Calculated properties

At the B3LYP level, trigonal Al2AsBi [#156] (remark: doubtful: the run may have ended in a false, metastable or unconverged electronic or spin state) shows a calculated band gap of 0.00 eV.
At the DFT-PBEsol level, tetragonal Ba4HfZrSn2O12 [#139] (remark: doubtful) shows a hole mass (harmonic mean over directions) of 1.268 m_e.
At the DFT-PBEsol level, the (010) surface of ZrTiSi4 [Amm2] (5.4 Å film) shows a mean distance to the nearest neighbour of 2.506 Å, a distance between the film's outermost nuclei of 3.872 Å and a shortest distance between two atoms of 2.381 Å.
At the DFT-PBE level, the (100) face of tetragonal FeNiB2 [#119] (7.4 Å thick film) shows a net moment of 0.33 μB per atom.
At the DFT-r2SCAN level, trigonal ZrV2CN2 [#156] shows a volume of 9.9 Å³ per atom.
At the PET-MAD-S 1.6 (machine-learned potential) level, a two-dimensional (2D) nanosheet of monoclinic TiSn2Se6 [#12] (1-layer slab) (remark: doubtful: it includes the strain energy of another functional's geometry) shows an energy of formation of -0.66 eV per atom.
At the r²SCAN+D3(BJ)+SOC level, trigonal InGaSe2 [#164] shows a mean electron mass of 0.12 electron masses.
According to PET-OMAD-S+D3(BJ) (machine-learned potential), a sheet of GaS [R-3m] (2 layers) has a cleavage energy of 0.46 J/m².
At the SevenNet-0 (machine-learned potential) level, orthorhombic W2MoSi6 [#71] shows a bulk modulus of 216 GPa.
According to HSE06@PBE, the (010) face of orthorhombic CsRbSiBrI5 [#44] (4.0 Å thick film) has a calculated band gap of 1.85 eV.
According to optB88-vdW, As substituting for Ge (site 2 of 5) in SnGe [Imm2] (10% As) has a density of states within about 0.4 eV of the Fermi level of 0.202 states/eV per atom.
At the DFT-r2SCAN level, the (11-20) face of rhombohedral Cu4Al3 [#166] (4.0 Å thick film) shows a work function of 4.42 eV.
At the MACE-MPA-0 (machine-learned potential) level, the (11-20) surface of ZrNbN2 [P-6m2] (7.7 Å film) shows a surface energy of 2.03 J/m².
According to HSE06@PBE, the (100) face of tetragonal GeSiO4 [#113] (4.4 Å thick film) has an electron affinity of 3.48 eV.
At the B3LYP level, the (11-20) face of hexagonal LiCuS [#194] (3.9 Å thick film) shows a calculated band gap of 3.86 eV. In experiments on LiCuS (phase not stated), the optical gap is 2.5 eV (forbidden direct transition assumed, sputtered film, optical transmission and reflection).
According to DFT-PBEsol, trigonal Si2CGe [#156] has a density of states within about 0.2 eV of the Fermi level of 0.253 states/eV per atom and a mean Fermi velocity of 5.425 10⁵ m/s.
At the DFT-r2SCAN level, a W substitutional on Zr (WZr) (site 2 of 2) in monoclinic HfZr2TiN4 [#10] (site fraction 1/8) shows a substitution energy of 3.73 eV.
At the DFT-PBEsol level, MgBe2PN [C2/m] (remark: doubtful: the gap is so narrow that the bands may be inverted) shows a hole mass (harmonic mean over directions) of 0.448 m_e.
At the WC level, Ba2TeS [P4/mmm] shows a hole mass (harmonic mean over directions) of 0.380 m_e.
According to DFT-r2SCAN, a neutral Hf antisite on the Zr site (HfZr) (next to 6 N) in monoclinic Hf3Zr3CN5 [#10] (24-atom simulation cell) has a density of states within about 0.4 eV of the Fermi level of 0.276 states/eV per atom.
According to AM05, a neutral missing N atom (VN) (next to 2 Hf and 3 W) in hexagonal HfWN2 [#187] (relative to the pure elements, supercell of 32 atoms) (remark: doubtful: it includes the strain energy of another functional's geometry) has a defect formation energy of 2.09 eV.
According to DFT-PBEsol, a neutral Cd antisite on the Mg site (CdMg) in tetragonal MgCdSe2 [#122] (32-atom simulation cell) has a calculated widest gap near the Fermi level of 1.357 eV and a calculated gap between filled and empty levels of 1.357 eV.
At the MACE-MPA-0 (machine-learned potential) level, orthorhombic Ni2GeSi [#25] shows a volume of 12.4 Å³ per atom.
At the PBEsol+SOC level, a two-dimensional (2D) nanosheet of titanium(IV) selenide (biaxial strain ε_∥ = +3%) shows a work function of 5.40 eV.
At the DFT-r2SCAN level, the (110) face of cubic cupric selenide [#216] (5.7 Å thick film) shows a surface energy of 0.56 J/m².
According to GLLB-SC, rhombohedral ZnGeBr6 [#146] has a hole mass (harmonic mean over directions) of 1.177 m_e.
According to rev-vdW-DF2, a two-dimensional (2D) nanosheet of monoclinic SnGeSeTe [#6] (N = 2 layers) (remark: doubtful) has an electron affinity of 3.53 eV.
According to DFT-PBEsol, the (11-20) surface of SrLa [P-6m2] (5.8 Å film) has a calculated band gap of 0.00 eV.
At the revTPSS level, a neutral O vacancy in BeO [P42/mnm] (32-atom cell, Be-rich) (remark: doubtful: it includes the strain energy of another functional's geometry) shows a defect formation energy of 1.78 eV.
At the HSE06@PBE level, a sheet of 1T-SnSe2 [P-3m1] (4 layers) shows an ionization potential of 6.30 eV.
At the RPBE level, the (11-20) face of hexagonal RhCo [#187] (8.0 Å thick film) shows a work function of 4.23 eV.
At the DFT (LDA) level, the (110) face of orthorhombic SiGe [#44] (6.9 Å thick hydrogen-passivated film) shows a calculated band gap of 1.23 eV. When Si0.5Ge0.5 (alloy, amorphous) is measured, the optical gap is 1.45 eV (film, hydrogenated a-Si,Ge:H, about 50 at.% Ge, glow discharge, Tauc plot).